Calculated properties

| Formula | Symmetry | Theory | Remark | Result |
|---|---|---|---|---|
| triclinic C14H11FN2OS | No. 2 | HSE06 | - | calculated smallest direct gap 3.35 eV; calculated E_g^SOC 3.31 eV |
| monoclinic RbGeH2 | No. 5 | r2SCAN+rVV10 | - | V_zz(Rb) -1.70 ×10²¹ V/m²; EFG asymmetry (Rb) 0.30; modulus of the rubidium nuclear quadrupole coupling e²Qq/h 5.49 MHz; highest-frequency Rb NQR line 2.79 MHz; V_zz(Ge) -11.5 ×10²¹ V/m²; EFG asymmetry (Ge) 0.54 |
| hexagonal Sc3RhIn3Sn2 | No. 189 | r²SCAN | - | optical reflectivity R at 450 nm 51 %; optical reflectivity R at 550 nm 52 %; optical reflectivity R at 633 nm 49 %; optical reflectivity R at 650 nm 50 % |
| rhombohedral PdGe2Te4 | No. 166 | r2SCAN+rVV10 | - | g(E_F) 0.43 per eV per atom |
| orthorhombic SrCeScO4 | No. 36 | r2SCAN+U | - | Ce magnetic moment 0.93 μ_B |
| triclinic CsGdCl4 | No. 2 | r2SCAN+rVV10 shifted to the HSE06 gap | - | long-wavelength index of refraction 1.71; high-frequency relative permittivity 2.91; real part of the complex refractive index at 589 nm 1.73; long-wavelength birefringence 0.030; birefringence value (Δn) at λ = 589 nm 0.031; Abbe coefficient 52 |
| monoclinic barium selenite | No. 11 | r²SCAN | - | conduction-band effective mass 1.40 mₑ |
| cubic CsSnBO3 | No. 198 | r2SCAN shifted to the HSE06 gap | - | long-wavelength index of refraction 1.76; high-frequency relative permittivity 3.10; real part of the complex refractive index at 589 nm 1.81; Abbe coefficient 21; direct absorption edge (α = 1 μm⁻¹) 4.59 eV; calculated offset of the absorption onset above the band gap 0.21 eV |
| rhombohedral MnSc2ZrS6 | No. 146 | r²SCAN | - | V_zz(Mn) 0.53 ×10²¹ V/m²; EFG asymmetry (Mn) 0.01; modulus of the manganese nuclear quadrupole coupling e²Qq/h 4.22 MHz; highest-frequency Mn NQR line 1.27 MHz; V_zz(Zr) -0.42 ×10²¹ V/m²; EFG asymmetry (Zr) 0.02 |
| tetragonal Y2PdPt3Si4 | No. 115 | r²SCAN | - | interband imaginary permittivity ε″ at 3 eV 9.7; interband imaginary permittivity ε″ at 5 eV 8.1 |
| orthorhombic Ca2HfO4 | No. 61 | r²SCAN | - | conduction-band effective mass 0.96 mₑ |
| MgCuIn3 | P21/c | r²SCAN | - | plasma energy ħω_p 6.16 eV; Fermi-surface rms average of v_F 9.69 ×10⁵ m/s; ρλ 13.5 ×10⁻¹⁶ Ω m²; minimum plasma frequency 5.65 eV; largest principal plasma frequency 6.79 eV; ρλ product along the best axis 11.6 ×10⁻¹⁶ Ω m² |
| monoclinic TlAc(SeO4)2 | No. 12 | r²SCAN | - | occupation n_6s per Tl atom 1.9; thallium 6s band centre (filled states only, valence band top at zero) -1.50 eV; occupation n_6p per Tl atom 0.4; thallium 6p band centre (filled states only, valence band top at zero) -2.51 eV; occupation n_6d per Ac atom 0.9; actinium 6d band centre (filled states only, valence band top at zero) -3.27 eV |
| cubic BaGa12Ge4 | No. 204 | r²SCAN | - | CIELAB lightness 85; CIELAB a* 1; colour coordinate b* -1; CIELAB chroma C* 1 |
| Nb2VSi2 | P4/mbm | r²SCAN | metallic, and in good metals electrons carry most of the heat | κ_e (Wiedemann–Franz, 300 K) 15 W/m-K; Pugh ratio (K/G) 1.48; longitudinal sound velocity 7.55 km/s; transverse wave speed c_T 4.50 km/s; mean sound speed 4.98 km/s; T_D 601 K; glass limit of κ_lat 1.5 W/m-K |
| triclinic BiNbF10 | No. 2 | r2SCAN+rVV10 shifted to the HSE06 gap | - | refractive index at 589 nm in a direction 23° from the b axis 1.58; 589 nm refractive index along an indicatrix axis inclined at 4° to a 1.61; principal index of refraction at λ = 589 nm with vibration direction 25° from c 1.65 |